Calculated properties

We ran B2GP-PLYP-D3(BJ)//ωB97X-D3(BJ) on gaseous BMe(OH2) (name: aqua(methyl)boron) (remark: not checked against measurements) and found that its vertical ionisation energy (VIE) is 9.17 eV and its IP_ad is 6.32 eV.
We ran CCSD(T)//ωB97X-D3(BJ) on gaseous ZrClBr2 (name: dibromochlorozirconium) and found that its vertical ionisation energy (VIE) is 7.92 eV.
We ran ωB97M-V//ωB97X-D3(BJ) on gaseous VCl3(OEt) (name: trichloro(ethoxo)vanadium) (remark: not checked against measurements) and found that its vertical ionisation energy (VIE) is 9.17 eV, its IP_ad is 8.72 eV, its vertical first electron affinity is 2.81 eV and its adiabatic electron affinity is 3.47 eV.
When gaseous AlH2(NHMe) (name: dihydrido(methylamido)aluminium) is calculated with B2GP-PLYP-D3(BJ)//ωB97X-D3(BJ), the vertical ionisation energy (VIE) is 9.14 eV.
When gaseous BF2(NH3) (name: amminedifluoroboron) is calculated with B2GP-PLYP-D3(BJ)//ωB97X-D3(BJ) (remark: not checked against measurements), the vertical ionisation energy (VIE) is 7.07 eV, the adiabatic electron affinity (optimised anion fragmented but still loosely held together) is 0.58 eV and the E(neutral) − E(anion) at the optimised anion geometry (weakly bound fragments) is 1.82 eV.
When gaseous Fe(C4H6)(CO) (name: (butadiene)(carbonyl)iron) is calculated with r²SCAN-D4//ωB97X-D3(BJ) (remark: not checked against measurements), the vertical ionisation energy (VIE) is 7.33 eV, the IP_ad is 6.93 eV, the vertical first electron affinity is 0.52 eV and the anion VDE is 1.65 eV.
When gaseous Ge(O)H2 (name: dihydridooxogermanium) is calculated with B2GP-PLYP-D3(BJ)//ωB97X-D3(BJ), the vertical ionisation energy (VIE) is 10.23 eV.
We ran B2GP-PLYP-D3(BJ)//ωB97X-D3(BJ) on gaseous TiCl3(NEtMe) (name: trichloro(ethylmethylamido)titanium) (remark: not checked against measurements) and found that its vertical ionisation energy (VIE) is 9.36 eV, its vertical first electron affinity is 1.29 eV, its adiabatic electron affinity is 1.85 eV and its anion VDE is 2.18 eV.
We ran ωB97M-V//ωB97X-D3(BJ) on gaseous Ru(allyl) (name: (allyl)ruthenium) (remark: not checked against measurements) and found that its vertical ionisation energy (VIE) is 6.62 eV and its IP_ad is 6.49 eV.
We ran CCSD(T)//ωB97X-D3(BJ) on gaseous SbClBr (name: bromochloroantimony) (remark: not checked against measurements) and found that its vertical ionisation energy (VIE) is 8.21 eV, its IP_ad is 8.17 eV and its vertical first electron affinity is 1.71 eV.
We ran B2GP-PLYP-D3(BJ)//ωB97X-D3(BJ) on gaseous Te(OH)(OiPr) (name: hydroxo(isopropoxo)tellurium) (remark: not checked against measurements) and found that its vertical ionisation energy (VIE) is 8.18 eV, its IP_ad is 7.85 eV, its adiabatic electron affinity is 1.11 eV and its anion VDE is 2.63 eV.
When gaseous BH3(PH3) (name: trihydrido(phosphine)boron) is calculated with ωB97M-V//ωB97X-D3(BJ) (remark: not checked against measurements), the vertical ionisation energy (VIE) is 11.16 eV and the IP_ad is 9.50 eV.
We ran CCSD(T)//ωB97X-D3(BJ) on gaseous MoCpH2 (name: (cyclopentadienyl)dihydridomolybdenum) (remark: not checked against measurements) and found that its vertical ionisation energy (VIE) is 7.81 eV, its adiabatic IP (cation undergoes rearrangement) is 6.69 eV, its vertical first electron affinity is 0.85 eV, its adiabatic electron affinity is 1.16 eV and its anion VDE is 1.31 eV.
When gaseous Al2Me6 (name: trimethylaluminium dimer) is calculated with r²SCAN-D4//ωB97X-D3(BJ) (remark: this method's mean absolute error is over its lab check's limit), the vertical ionisation energy (VIE) is 8.67 eV.
We ran CCSD(T)//ωB97X-D3(BJ) on gaseous GaH2(SMe) (name: dihydrido(methanethiolato)gallium) (remark: not checked against measurements) and found that its vertical ionisation energy (VIE) is 9.35 eV, its IP_ad is 8.94 eV, its adiabatic electron affinity is 0.39 eV and its anion VDE is 1.22 eV.
When gaseous ZnMe2(PMe3) (name: dimethyl(trimethylphosphine)zinc) is calculated with B2GP-PLYP-D3(BJ)//ωB97X-D3(BJ) (remark: not checked against measurements), the vertical ionisation energy (VIE) is 8.13 eV and the IP_ad is 7.11 eV.
We ran PBE0-D3(BJ)//ωB97X-D3(BJ) on gaseous IrF2(NH2) (name: amidodifluoroiridium) (remark: not checked against measurements) and found that its vertical ionisation energy (VIE) is 9.05 eV, its IP_ad is 8.90 eV, its vertical first electron affinity is 0.90 eV, its adiabatic electron affinity is 1.91 eV and its anion VDE is 2.52 eV.
When gaseous MnCl(CO)5 (name: pentacarbonylchloromanganese) is calculated with B2GP-PLYP-D3(BJ)//ωB97X-D3(BJ) (remark: not checked against measurements; the double hybrid and the other functionals disagree), the vertical ionisation energy (VIE) is 9.64 eV.
We ran r²SCAN-D4//ωB97X-D3(BJ) on gaseous NiOBr (name: bromooxonickel) (remark: not checked against measurements) and found that its vertical ionisation energy (VIE) is 10.47 eV, its adiabatic IP (cation undergoes rearrangement) is 10.24 eV, its vertical first electron affinity is 3.23 eV, its adiabatic electron affinity is 3.20 eV and its anion VDE is 3.31 eV.
When gaseous AlFBr2 (name: dibromofluoroaluminium) is calculated with r²SCAN-D4//ωB97X-D3(BJ) (remark: this method's mean absolute error is over its lab check's limit), the vertical ionisation energy (VIE) is 10.72 eV.
When gaseous MnCp(OH) (name: (cyclopentadienyl)(hydroxo)manganese) is calculated with r²SCAN-D4//ωB97X-D3(BJ) (remark: not checked against measurements), the vertical ionisation energy (VIE) is 7.55 eV, the IP_ad is 7.34 eV, the vertical first electron affinity is 0.12 eV, the adiabatic electron affinity is 0.31 eV and the anion VDE is 0.55 eV.
We ran ωB97M-V//ωB97X-D3(BJ) on gaseous ZrCl2(NEt2) (name: dichloro(diethylamido)zirconium) (remark: not checked against measurements) and found that its vertical ionisation energy (VIE) is 6.84 eV, its adiabatic IP (cation undergoes rearrangement) is 6.49 eV, its vertical first electron affinity is 0.70 eV, its adiabatic electron affinity is 0.83 eV and its anion VDE is 0.87 eV.
When gaseous SiCl3(SH) (name: trichloro(sulfanyl)silane) is calculated with r²SCAN-D4//ωB97X-D3(BJ) (remark: not checked against measurements), the vertical ionisation energy (VIE) is 10.12 eV, the IP_ad is 9.82 eV, the adiabatic electron affinity is 0.83 eV and the anion VDE is 2.85 eV.
We ran B2GP-PLYP-D3(BJ)//ωB97X-D3(BJ) on gaseous InF3(py) (name: trifluoro(pyridine)indium) (remark: not checked against measurements) and found that its vertical ionisation energy (VIE) is 11.11 eV, its AIE (cation is a loosely bound fragment complex) is 10.50 eV, its vertical first electron affinity is 0.63 eV, its adiabatic electron affinity is 1.20 eV and its anion VDE is 1.56 eV.